First-principles data

Rh<sub>5</sub>In<sub>6</sub> (#71)
functional: MS-PBEl
remark: doubtful: it includes the strain energy of another functional's geometry
ΔE<sub>f</sub>: -0.42 eV/atom

TeOF<sub>2</sub> (#29), substitutional nitrogen on the oxygen site (N<sub>O</sub>), dopant: N, 12.5%
functional: r2SCAN+D3(BJ)
net spin magnetic moment per cell: 1 Bohr magnetons
largest atomic spin magnetic moment: 0.325 Bohr magnetons

TiMoSe<sub>2</sub>Te<sub>2</sub> (#156), substitutional bismuth on the selenium site (Bi<sub>Se</sub>) (next to 3 Ti), 1 out of 8
functional: r2SCAN+rVV10
length of lattice vector a: 3.506 angstrom
c-axis length: 13.76 angstrom
average nearest-neighbor distance at the 3-coordinate dopant site: 2.899 angstrom
per-atom volume change ΔV/V<sub>0</sub>: 1.349 %

La<sub>5</sub>Ag<sub>3</sub> (#123)
functional: r2SCAN+D3(BJ)
ΔE<sub>f</sub>: -0.17 eV/atom

Ca<sub>3</sub>PdGa<sub>3</sub>Ge<sub>2</sub> (#157), substitutional tin on the germanium site (Sn<sub>Ge</sub>), 1 out of 6
functional: DFT-HSE06
ΔE<sub>sub</sub>: 0.32 eV

Ru<sub>3</sub>CuAl<sub>4</sub> (#123), neutral oxygen at an interstitial site (O<sub>i</sub>), supercell of 32 atoms
functional: SCAN+rVV10
mean density of states in a window of roughly ±0.4 eV centred on E<sub>F</sub>: 0.392 states/eV per atom

ZrTi<sub>2</sub>GeO<sub>8</sub>(100) surface (#35), 9.7-Å-thick slab
functional: BEEF-vdW
remark: doubtful: it includes the strain energy of another functional's geometry
E<sub>surf</sub>: 0.80 J/m²

BeCd<sub>4</sub>SeS<sub>4</sub> (#1)
functional: DFT-r2SCAN
hole conductivity effective mass (directional harmonic mean): 0.387 mₑ
G<sub>VRH</sub>: 22.37 GPa
Young's modulus E in the Hill approximation: 60.17 GPa
ΔH<sub>mix</sub> relative to BeCd<sub>4</sub>Se<sub>5</sub> (I-4) and BeCd<sub>4</sub>S<sub>5</sub> (I-4): 2.517 meV atom⁻¹
Poisson's ratio ν<sub>H</sub> in the Hill approximation: 0.345
longitudinal sound velocity v<sub>l</sub> (polycrystalline): 4.465 km s⁻¹

Pt<sub>2</sub>B (#194)
functional: optPBE-vdW
remark: doubtful: it includes the strain energy of another functional's geometry
ΔE<sub>f</sub>: -0.13 eV/atom

Ga<sub>6</sub>Te<sub>5</sub>Se, substitutional mercury on the gallium site (Hg<sub>Ga</sub>) (site 2 of 6) in a sheet, 1 out of 18
functional: HISS
calculated largest energy gap near the Fermi level: 1.565 eV
net spin magnetic moment per cell: 1 Bohr magnetons
largest atomic spin magnetic moment: 0.148 Bohr magnetons

Ni<sub>9</sub>In<sub>2</sub>Sn (#123), substitutional zinc on the nickel site (Zn<sub>Ni</sub>) (site 1 of 4), 1 out of 36
functional: DFT-PBEsol
mean density of states in a window of roughly ±0.4 eV centred on E<sub>F</sub>: 1.061 states/eV per atom
degree of spin polarisation around E<sub>F</sub>: -14.39 %
net spin magnetic moment per cell: 3.814 Bohr magnetons
largest atomic spin magnetic moment: 0.197 Bohr magnetons

BaPdZn<sub>2</sub>(001) surface (#63), 15.1-Å-thick slab
functional: DFT-PBEsol
workfunction: 3.50 eV

Ca<sub>3</sub>Mg<sub>3</sub>In<sub>8</sub> (#12), neutral magnesium monovacancy (V<sub>Mg</sub>) (next to 6 In and 2 Mg), supercell of 28 atoms
functional: DFT-HSE06
mean density of states in a window of roughly ±0.4 eV centred on E<sub>F</sub>: 0.293 states/eV per atom

Ta<sub>4</sub>Co<sub>7</sub>RuAl<sub>4</sub> (#215)
functional: PET-OMat-S (machine-learned potential)
isotropic aggregate V<sub>S</sub>: 2.800 km s⁻¹
Θ<sub>D</sub> (elastic): 393.4 K

YRu<sub>2</sub>CP(100) surface (#63), 3.7-Å-thick slab
functional: optB88-vdW
mean density of states in a window of roughly ±0.2 eV centred on E<sub>F</sub>: 0.502 states/eV per atom

Zr<sub>5</sub>Cu<sub>2</sub>Al(100) surface (#139), 10.7-Å-thick slab
functional: DFT-HSE06
workfunction: 3.64 eV

YRh<sub>3</sub>B<sub>2</sub> (#191), substitutional sulfur on the boron site (S<sub>B</sub>), 1 out of 12
functional: DFT-PBEsol
ΔE<sub>sub</sub>: 0.03 eV

Fe2Co2Ni (R3m)
functional: EAM (force field)
lowest ω<sub>opt</sub>(Γ) (< 0 if imaginary): 66.87 cm-1

RbKCa2Sb2 (P4mm)
functional: DFT-HSE06
mean atomic volume: 40.4 Å³ per atom

ThSb (Pm-3m), (110) surface, 8.1 Å film
functional: DFT-r2SCAN
average distance from each atom to its closest neighbor: 3.276 angstrom
vertical distance between the film's topmost and bottommost nuclei: 5.663 angstrom
min. internuclear distance: 3.197 angstrom

Y<sub>2</sub>CI<sub>2</sub> (#164)
functional: r2SCAN+rVV10
hole conductivity effective mass (directional harmonic mean): 0.491 mₑ

BaTa<sub>6</sub>O<sub>16</sub> (#38), substitutional phosphorus on the oxygen site (P<sub>O</sub>) (site 10 of 10), dopant: P, 6.25%
functional: DFT (LDA)
net spin magnetic moment per cell: 0.999 Bohr magnetons
largest atomic spin magnetic moment: 0.313 Bohr magnetons

ordered Zr<sub>0.25</sub>Ti<sub>0.75</sub>Si<sub>0.875</sub>Ge<sub>0.125</sub> (#8), neutral zirconium-on-titanium antisite defect (Zr<sub>Ti</sub>) (site 3 of 5), supercell of 32 atoms
functional: DFT (LDA)
mean density of states in a window of roughly ±0.4 eV centred on E<sub>F</sub>: 0.396 states/eV per atom

Pt<sub>9</sub>Sn<sub>2</sub>Bi (#123), neutral carbon at an interstitial site (C<sub>i</sub>), supercell of 24 atoms
functional: DFT-HSE06
mean density of states in a window of roughly ±0.4 eV centred on E<sub>F</sub>: 0.372 states/eV per atom